DFT results

Q: What does PBEsol give for interstitial Al in Al6Re in Cmcm (remark: not checked against measurements)?
A: The effective formation energy at 300 °C and exact stoichiometry is 1.35 eV.

Task: estimate the rev-vdW-DF2 result for the F adatom on Si-precovered tetragonal MoSi<sub>2</sub>(112) (Si termination plus 7.3 Si adatoms/nm²) (1.24 nm² surface supercell) (remark: the surface itself rearranges; the layer rearranges into a lower form than its reference; the search may have missed a lower arrangement of the layer).
Answer: minimum bond length from adsorbed-species fluorine to surface silicon 1.63 Å

Q: What does ωB97M-V/SMD//B3LYP-D4 with no outer waters and a literature proton hydration energy give for the aqueous half-reaction [Co(H2PO4)(H2O)5]²⁺ + e⁻ ⇌ [Co(H2PO4)(H2O)5]⁺ (ligand, in any protonation state: phosphate) (remark: this method missed its lab check; the method's mean absolute error on like measurements is 0.49 V)?
A: The standard half-cell reduction potential versus SHE is 2.47 V.

Task: estimate the r2SCAN+rVV10//rev-vdW-DF2 result for splitting of SiCl<sub>2</sub>SiCl<sub>3</sub>* into SiCl<sub>3</sub>* + SiCl<sub>2</sub>* on the mixed cobalt/silicon-terminated CoSi(100) surface (remark: not checked against measurements; an adsorbate has partly split; the slab's lower magnetic state isn't used).
Answer: reaction energy relative to isolated adsorbed species, without coadsorbate interactions -0.25 eV

Q: What does ωB97X-D3(BJ) give for gaseous Ta(NEtMe)3⁻ (doublet, anion of: tris(ethylmethylamido)tantalum) (remark: the ion is at best metastable)?
A: The shortest central atom–ligand distance d(Ta–N) is 2.011 Å, the max. central atom-ligand distance d(Ta-N) is 2.052 Å, the minimum N-Ta-N angle is 104 ° and the ∠(N–Ta–N)_max is 138 °.

Q: What does rev-vdW-DF2 give for Rh(acac)3* on Rh(111) with 5.1 H* per nm² (1.57 nm² cell, acac: acetylacetonate) (remark: this method missed its lab check on clean surfaces)?
A: The chemisorption or physisorption energy (negative if bound) is -2.34 eV and the adsorption energy penalty vs. the clean surface (positive = weaker binding) is 0.10 eV.

Task: estimate the r2SCAN with semicore states result for an O atom (bonded to 1 Ga and 3 Zn at 1.84 to 2.15 Å) in amorphous In-Ga-Zn oxide (In:Ga:Zn = 1:1:2) (defect-free, quenched sample 3) (remark: such values missed their lab check; a learned potential made the glass).
Answer: ¹⁷O quadrupolar coupling constant C_Q -4.27 MHz

Q: What does transition-state theory on r2SCAN+rVV10 give for the reaction [C4H9S]* + HfCl4 → Cl* + [C4H9S]HfCl3 at a full inhibitor layer of butanethiol (bound by BuSH → C4H9S* + ½ H2; 5.9 per nm²) on clean (110) surface of molybdenum (1.54 nm² slab cell, gas phase at 10 Pa) (remark: not checked against measurements; from a constrained structure, not a true saddle; the top may be a constrained point on the way into the layer; with estimated vibrations)?
A: The log10(r<sub>net</sub> / s⁻¹) per site at 150 °C, competing reactions neglected is -33.9, the log10(r<sub>net</sub> / s⁻¹) per site at 250 °C, competing reactions neglected is -27.6 and the log10(r<sub>net</sub> / s⁻¹) per site at 350 °C, competing reactions neglected is -23.2.

Task: estimate the r2SCAN result for CaF<sub>2</sub> in Fm-3m (C1 (fluorite) structure, fully relaxed tensile deformation in the [100] direction) (remark: past the first instability in r2SCAN).
Answer: d(F–F) (most elongated F–F bond, tensile strain ε = 12.5%) 3.057 Å, d(F–F) (most elongated F–F bond, tensile strain ε = 15%) 3.125 Å, d(F–F) (most elongated F–F bond, tensile strain ε = 17.5%) 3.193 Å, d(F–F) (most elongated F–F bond, tensile strain ε = 20%) 3.261 Å, d(F–F) (most elongated F–F bond, tensile strain ε = 22.5%) 3.329 Å and d(F–F) (most elongated F–F bond, tensile strain ε = 25%) 3.397 Å

Task: estimate the rev-vdW-DF2 result for SiCl<sub>2</sub>* on the Si-terminated RhSi(011) surface (MnP structure type, axes b < a < c).
Answer: minimum bond length from adsorbed-species silicon to surface rhodium 2.33 Å and longest Cl-Si bond length in the adsorbate 2.10 Å

Q: What does rev-vdW-DF2//r2SCAN+rVV10 give for the reaction O-H* + WCl5 → O-WCl4* + HCl at a full inhibitor layer of acetylacetone (enol) (bound by Hacac + OH* → C5H7O2* + H2O; 3.6 per nm²), less one molecule per cell, on a-Al<sub>2</sub>O<sub>3</sub> with a surface OH coverage of 7.2 per nm² (1.11 nm² surface unit cell) (remark: not checked against measurements; one patch of a glass that a learned potential made; the slab has a lower form; the top may be a constrained point on the way into the layer)?
A: The ΔE‡ relative to the separated reactants is -0.38 eV and the inhibitor-induced shift in transition-state energy (inhibited minus uninhibited surface, each at its best site) is 0.83 eV.

Q: What does rev-vdW-DF2//r2SCAN+rVV10 give for the reaction Ru(PhEt)(Et-chd) → Ru(PhEt)* + Et-chd* (Ru(PhEt)(Et-chd) = (1-ethyl-1,4-cyclohexadiene)(ethylbenzene)ruthenium) at a full inhibitor layer of ethanol (bound by EtOH → C2H5O* + ½ H2; 5.7 per nm²), less one molecule per cell, on clean (0001) surface of ruthenium (1.57 nm² surface unit cell) (remark: not checked against measurements; the inhibitors move aside, over an unknown barrier; the top may be a constrained point on the way into the layer)?
A: The ΔE‡ relative to the separated reactants is 1.44 eV and the inhibitor-induced shift in transition-state energy (inhibited minus uninhibited surface, each at its best site) is 3.10 eV.

Task: estimate the ωB97M(2)//PBE0-D3(BJ) result for the gas-phase reaction Al(iPr)Cl2 → AlHCl2 + propene (remark: not checked against measurements).
Answer: ΔH<sub>rxn</sub> at 298 K 110.2 kJ/mol

Q: What does rev-vdW-DF2 give for the surface step CH<sub>3</sub>CH<sub>2</sub>OH* + Cl* → CH<sub>3</sub>CH<sub>2</sub>O* + HCl* on the (110) face of tungsten (remark: this method missed its lab check; a lower path, on which other bonds change too, may exist)?
A: The reaction barrier referenced to the separately adsorbed reactants is 1.36 eV.

Task: estimate the transition-state theory on optB88-vdW//r2SCAN+rVV10 result for the reaction O-[C8H11O2Si]* + MoO2Cl2 → O-MoOCl2(O[C8H11O2Si])* at a full inhibitor layer of trimethoxy(phenyl)silane (bound by SiPh(OMe)3 + H* → SiC8H11O2* + CH4O; 2.1 per nm²), less one molecule per cell, on a-SiO<sub>2</sub> with a surface OH coverage of 4.1 per nm² (1.45 nm² slab cell, gas phase at 10 Pa) (remark: not checked against measurements; one patch of a glass that a learned potential made; the product can fall back, so it assumes a further step that takes 1 s; the reference layer relaxed to a lower form; the slab has a lower form; with estimated vibrations).
Answer: log10(r<sub>net</sub> / s⁻¹) per site at 250 °C, competing reactions neglected -11.6, log10(r<sub>net</sub> / s⁻¹) per site at 400 °C, competing reactions neglected -12.1 and log10(r<sub>net</sub> / s⁻¹) per site at 550 °C, competing reactions neglected -12.4

Task: estimate the CCSD(T)//ωB97X-D3(BJ) result for the gas-phase dissociative ionization e⁻ + RuH(PF3) → RuH⁺ + PF3 + 2 e⁻ (remark: not checked against measurements; a ground state's spin is unsure).
Answer: 0 K thermochemical limit for the reaction 10.28 eV

Q: What does r2SCAN give for an O atom (bonded to 1 In and 2 Zn; 3.71 Å from the defect) at interstitial H (charge -1; as a hydroxyl; nearest metals Zn at 2.5 Å, Zn at 2.5 Å, Zn at 3.2 Å, Ga at 3.6 Å and In at 3.6 Å) in InGaZnO<sub>4</sub> (amorphous, low density, 4.75 g/cm³) (remark: such values missed their lab check; a learned potential made the glass; metals trap two of the electrons, and in HSE06 such forms are almost never as stable as charge +1)?
A: The ¹⁷O quadrupolar coupling constant C_Q is 4.63 MHz and the η (EFG) is 0.89.

Q: What does scalar-relativistic r2SCAN give for a free pair of neutral iron and bromine atoms (positive sign corresponds to δ+ on Br, lowest electronic state obtained)?
A: The μ(R = 1.2 Å) is -0.87 D, the μ(R = 1.3 Å) is -1.29 D, the μ(R = 1.4 Å) is -1.57 D, the μ(R = 1.5 Å) is -1.81 D, the μ(R = 1.6 Å) is -2.08 D and the μ(R = 1.8 Å) is -2.70 D.

Task: estimate the ωB97M-V without VV10//ωB97X-D3(BJ) result for gaseous TaF5(PH3) (name: pentafluoro(phosphine)tantalum).
Answer: dipole moment 4.47 D

Task: estimate the transition-state theory on r2SCAN+rVV10 result for the reaction N-H* + Ru(tmm)(CO)3 → N-Ru(CO)3(tmm·H)* (Ru(tmm)(CO)3 = tricarbonyl(trimethylenemethane)ruthenium) at a full inhibitor layer of methanesulfonic acid (bound by MeSO3H + NH2* → CH3SO3* + NH3; 3.4 per nm²), less one molecule per cell, on NH<sub>2</sub>/NH-terminated amorphous Si<sub>3</sub>N<sub>4</sub> (4.3 NH<sub>2</sub>/nm², 4.3 NH/nm²) (1.16 nm² slab cell, gas phase at 10 Pa) (remark: not checked against measurements; its edge-sharing tetrahedra may be unusually reactive; one patch of a glass that a learned potential made; the product can fall back, so it assumes a further step that takes 1 s; the slab has a lower form; with estimated vibrations).
Answer: log10(r<sub>net</sub> / s⁻¹) per site at 150 °C, competing reactions neglected -22.1, log10(r<sub>net</sub> / s⁻¹) per site at 250 °C, competing reactions neglected -20.4 and log10(r<sub>net</sub> / s⁻¹) per site at 350 °C, competing reactions neglected -19.3

Q: What does ωB97M-V/SMD//B3LYP-D4 give for the aqueous cleavage of the Si-O bond of SiF3-OSi(OH)2F (a cluster model of SiO2) by F⁻ (3 further explicit waters, etchant at 1 mol/L, associative path) (remark: this method missed its lab check)?
A: The ΔG<sub>RC</sub> relative to isolated reactants (T = 25 °C) is 7.8 kJ/mol, the free-energy difference at 25 °C (first intermediate, an adduct, minus separated reactants) is -49.5 kJ/mol, the Gibbs energy of the Si–O bond-forming transition state (TS2) at 25 °C measured from the reactants at infinite separation is -26.8 kJ/mol, the G<sub>rel</sub> of intermediate 2 (adduct, 25 °C, reference: reactants at infinite separation) is -43.3 kJ/mol, the G(TS3) − G(separated reactants) at 25 °C for Si–O bond breaking with 2 H transfers is -3.7 kJ/mol and the G(product complex) − G(separated reactants) at 25 °C is -38.5 kJ/mol.

Q: What does PBE0-D3(BJ)//ωB97X-D3(BJ) give for the gas-phase dissociative electron attachment e⁻ + Ti(allyl)Cl3 → Ti(allyl)Cl2 + Cl⁻ (remark: not checked against measurements)?
A: The 0 K thermochemical limit for the reaction is -0.08 eV.

Q: What does PBEsol give for wz-Al<sub>0.75</sub>Sc<sub>0.25</sub>N:Ca,Zr with 4.17% Ca and 4.17% Zr as percentages of all cation sites (zero stress, one Al<sub>32</sub>Sc<sub>12</sub>Zr<sub>2</sub>Ca<sub>2</sub>N<sub>48</sub> SQS supercell, coherent switching path through the planar layered-hexagonal structure) (remark: not checked against measurements)?
A: The polarisation switching barrier is 71.1 meV per formula unit, the energy difference between the reversed and initial states at fixed dopant positions is 17.0 meV per formula unit and the switched charge density along c divided by two (P<sub>s</sub>) is 107.7 μC/cm2.

Task: estimate the rev-vdW-DF2//r2SCAN+rVV10 result for an inhibitor layer of acetylacetone (enol) (bound by Hacac → C5H7O2* + H*) on bare C54-TiSi2(001) (1.57 nm² cell) (remark: r2SCAN+rVV10 missed its lab check on layers' densities and losses; the slab has a lower form).
Answer: areal density at saturation (limit: no sites left, or further molecules bound more than 1.7 eV less strongly than the first) 2.6 molecules per nm²

Q: What does LDA give for SrZrO<sub>3</sub> (perovskite) ((111) film at 0% biaxial strain, space group Pnma, pseudocubic axes a ≤ b ≤ c, single domain at 0 K and fixed strain) (remark: not checked against measurements)?
A: The lowest principal static dielectric constant is 31.5, the middle principal value of the diagonalised static permittivity tensor is 34.0 and the static dielectric constant κ along the highest-permittivity principal axis is 35.2.

Q: What does scalar-relativistic LDA give for a free pair of neutral calcium and gallium atoms (lowest state identified, spin-unrestricted SCF) (remark: unlike r2SCAN's)?
A: The net number of unpaired electrons at 0.45 Å is 3, the net number of unpaired electrons at 1 Å is 1 and the net number of unpaired electrons at 2.6 Å is 1.

Task: estimate the r2SCAN on rescaled PBEsol geometries result for a free-standing (100) nanofilm (thickness 0.42 nm) of AlCo in Pm-3m (atomic layers: 3, termination: Al on both faces).
Answer: highest atom-resolved magnetic moment 0.98 Bohr magnetons, minimum local magnetic moment (negative if antiparallel to the largest) 0.04 Bohr magnetons and sum of local magnetic moments per 3-atom cell 1.06 Bohr magnetons

Task: estimate the scalar-relativistic PBE0 result for a free pair of neutral phosphorus and lead atoms (lowest state identified, spin-unrestricted SCF) (remark: unlike r2SCAN's).
Answer: net number of unpaired electrons at 0.3 Å 1 and net number of unpaired electrons at 0.5 Å 1

Task: estimate the r2SCAN-D4//PBE0-D3(BJ) result for the gas-phase reaction Mo(NMe2)4 + NH3 → Mo(NH2)(NMe2)3 + HNMe2 (remark: not checked against measurements).
Answer: ΔH<sub>rxn</sub> at 298 K 23.6 kJ/mol

Q: What does r2SCAN give for the Σ29 (423)[11-2] symmetric tilt grain boundary in rock-salt MgO?
A: The minimum Mg-Mg separation is 2.62 Å, the Mg-O distance of closest approach is 1.94 Å and the minimum O-O separation is 2.60 Å.

Q: What does RPBE on r2SCAN geometries give for an extra Rh atom in amorphous NbN (relaxed from the largest voids, mean over sites) (remark: the same calculation in r2SCAN missed its lab check; a learned potential made the glass; the glass settled further at some sites; single hops understate the barrier to diffusion)?
A: The lowest barrier for a single hop is 1.63 eV and the E<sub>sol</sub> at the saddle point of the easiest hop, referenced to bulk Rh is 1.96 eV.

Task: estimate the PBEsol result for Au self-diffusion along the Σ7 (321)[-111] symmetric tilt grain boundary in fcc Au (remark: the same calculation in r2SCAN missed its lab check).
Answer: gold vacancy formation energy 0.37 eV and SIA formation energy of Au 0.79 eV